otherwise H-passivated Si(001)-2×1 surface with rebonded SB steps, reaction GeH3Cl(g) → GeH3* + Cl* (dissociative adsorption) at two neighbouring rebonded atoms at a step's foot (bare Si and bare Si), 4.73 nm² cell
functional: r2SCAN+rVV10
remark: not checked against measurements
binding energy before reaction (negative if bound): -0.42 eV
overall reaction energy, from the separated reactants to the product: -2.94 eV